Calculated properties

- HfMnCoRh (F-43m): PBEsol+DMFT largest lasting moment of a d shell in the paramagnet 3.840 μB, largest instantaneous moment of a d shell 3.951 μB
- TiCu7 (Fm-3m): DFT (PBEsol) volume 12 Å³ per atom
- TlHI2 (C2/c): r²SCAN+rVV10 calculated smallest direct gap 3.486 eV
- Ca2Cd2SiGe (Imma): r2SCAN meta-GGA mean distance from Si to its 9 nearest neighbours 3.004 Å
- barium zirconate (C222_1), in the BaTiO3 lattice: DFT (PBEsol) lowest optical phonon at the zone centre (negative if imaginary) -101.4 cm⁻¹, mean electronic relative permittivity 4.929, long-wavelength refractive index (mean over directions) 2.220 [experimental value: unstrained BaZrO3 (Pm-3m): electronic permittivity = 4]
- Ti3W5 (C2): SevenNet-l3i5 (machine-learned potential) lowest optical phonon at the zone centre (negative if imaginary) 94.63 cm⁻¹
- Cs2AuPbF6 (Fm-3m): r2SCAN meta-GGA lowest optical phonon at the zone centre (negative if imaginary) 52.75 cm⁻¹
- Ca2Mg2PAsI2 (P2/m): HSE06 hybrid DFT hole mass (harmonic mean over directions) 0.414 m_e, shear modulus (Hill average) 23.35 GPa, Young's modulus (Hill average) 57.30 GPa, highest zone-centre vibration of the computed cell 332.8 cm⁻¹, Poisson's ratio (Hill average) 0.227, longitudinal speed of sound in a polycrystal 4.284 km/s
- Li3InAl2Te6 (I-4): DD-r²SCANH calculated smallest direct gap 3.203 eV
- FeGe2 (I4/mcm), at 3 GPa: LAK net magnetic moment 0.6 μB per atom
- KSnSb (R3m): DFT-LDA formation energy -0.4 eV per atom
- manganese disulfide (R-3m), (0001) biaxial strain, ε = +3.6%: r²SCAN+rVV10 lowest optical phonon at the zone centre (negative if imaginary) 252.1 cm⁻¹
- TlSe-type In0.5Ga0.5Te: vdW-DF3-opt1 (remark: without LO-TO splitting) highest zone-center phonon frequency 217 cm⁻¹
- LuTaAs2 (P63/mmc): optB88-vdW calculated band gap 0.0 eV
- NiIn2 (Fm-3m): HSE06 hybrid DFT (remark: doubtful) density of states within about 0.4 eV of the Fermi level 0.318 states/eV per atom
- CsRbH2Cl4 (I422): vdW-DF3-opt2 shear modulus (Hill average) 6.08 GPa, Young's modulus (Hill average) 16.12 GPa, elastic constant C11 23.96 GPa, elastic constant C12 14.81 GPa, elastic constant C13 10.87 GPa
- CoV2S6 (C2/m): HISS calculated band gap 0.0 eV
- OsRuAs4 (P2/m): PET-MAD-S 1.6 (machine-learned potential) lowest optical phonon at the zone centre (negative if imaginary) 131.2 cm⁻¹, mean lattice thermal conductivity at 300 K 24.81 W/(m K), mean lattice thermal conductivity at 300 K with a single isotope of each element 25.95 W/(m K)
- RbCaIrH6 (F-43m): MACE-MPA-0 (machine-learned potential) lowest optical phonon at the zone centre (negative if imaginary) 116.6 cm⁻¹
- NbAu (Pmma): OFR2 density of states within about 0.2 eV of the Fermi level 0.707 states/eV per atom, mean Fermi velocity 4.599 10⁵ m/s
- K3CrMo2O6 (C2/m): DFT-LDA (remark: not the ground state) calculated band gap 0.0 eV
- HfIr3 (Pm-3m): MS2 calculated band gap 0.0 eV
- Cu2GeSSe2 (Cmc2_1): DFT (PBEsol) (remark: doubtful: the gap is so narrow that the bands may be crossed or inverted) calculated band gap 0.1 eV
- Ta3AgAu2 (C2/m): r2SCAN meta-GGA density of states within about 0.4 eV of the Fermi level 0.719 states/eV per atom, shear modulus (Hill average) 74.96 GPa, Young's modulus (Hill average) 199.8 GPa, highest zone-centre vibration of the computed cell 168.7 cm⁻¹, energy of mixing from TaAu and TaAg in the P4/mmm structure -15.31 meV/atom, Poisson's ratio (Hill average) 0.332
- Na4Be4AsP3 (I4mm), at 6 GPa: DFT-LDA calculated band gap 1.4 eV
- Cd2Hg3Te5 (R3m), -2% biaxial strain in the (0001) plane: Stillinger-Weber (force field) energy relative to the unstrained cell 6.359 meV/atom, mean in-plane stress, positive in tension -1.540 GPa
- ordered In2.5Ga0.5S4 (I-4), external pressure of 8 GPa: r2SCAN meta-GGA change in volume -17.34 %
- iodine trifluoride (Cmc2_1): MACE-MPA-0+D3(BJ) (machine-learned potential) (remark: doubtful: it relaxed to a cell whose proportions differ from the given one's by over 8%) lowest optical phonon at the zone centre (negative if imaginary) 56.35 cm⁻¹
- AgNaCdSiS4 (I-4): AK13 mean electronic relative permittivity 4.160, long-wavelength refractive index (mean over directions) 2.040, birefringence (extraordinary less ordinary index) -0.036
- MgCd2Te3 (Cmc21), -0.75% uniaxial strain along [001]: r²SCAN+D3(BJ) energy relative to the unstrained cell 0.319 meV/atom, uniaxial stress, positive in tension -0.396 GPa
- BeZn3TeS3 (R3m): HSE12 calculated band gap 2.8 eV
- indium (Cmcm): DFT (PBEsol) (remark: doubtful) mean Fermi velocity 13.55 10⁵ m/s